Ni2GeSi [P21/m] was studied in r²SCAN, where its bulk elastic modulus equals 163 GPa.